DFT results

We ran LAK on BiNbO4 (Cmc21) (+1% [010] uniaxial strain) (remark: doubtful: the result may have an error that comes from the set-up or the analysis) and found that its mean electron mass is 1.07 m_e.